N12 gives the (0001) face of Ca3WN3 in P63/m, no. 176 (12.5 Å slab) an electron work function of 2.47 eV.
r2SCAN+rVV10 gives the (100) face of MnAg3Se4 in I-42m, no. 121 (14.6 Å slab) an electron work function of 5.77 eV.